DFT results

r²SCAN run on Ir3Mn [P-6m2, no. 187], (11-20) surface plane, t_film = 8.0 Å (remark: doubtful: it includes the strain energy of another functional's geometry) finished: E_surf = 2.40 J m-2
PBEsol run on In3La4 [R-3, no. 148], (10-10) surface plane, t_film = 8.4 Å finished: E_surf = 0.87 J m-2
MS-PBEl run on TaZr2C2N [P3m1, no. 156], (11-20) surface plane, t_film = 9.7 Å (remark: doubtful: it includes the strain energy of another functional's geometry) finished: E_surf = 2.87 J m-2
PET-MAD-S 1.6 (machine-learned potential) run on Sr2RaS3 [P-3m1, no. 164], (11-20) surface plane, t_film = 8.7 Å finished: E_surf = 0.78 J m-2
r²SCAN run on YCo4Sn2Ge4 [I-42m], (100) surface, 9.8 Å film finished: E_surf = 1.49 J m-2
HSE06 run on RaCa2As2 [P-3m1], (11-20) surface, 9.7 Å film finished: E_surf = 0.68 J m-2
MACE-MPA-0 (machine-learned potential) run on Mn5WTi4 [P4/mmm, no. 123], (101) surface plane, t_film = 11.6 Å finished: E_surf = 2.56 J m-2
MACE-MPA-0 (machine-learned potential) run on MgCaP [I4/mmm, no. 139], (100) surface plane, t_film = 4.1 Å finished: E_surf = 0.68 J m-2